Calculated properties

Formula; Functional; Valence band lineup (first layer measured from the second layer) [eV]; Calculated energy gap of the first layer [eV]; Calculated energy gap of the second layer [eV]
LaAl0.75Sc0.25O3/NaTa0.5Sb0.5O3 (substrate: LaAl0.75Sc0.25O3(001)); a dielectric-dependent hybrid + spin-orbit coupling; 0.640; 5.93; 5.51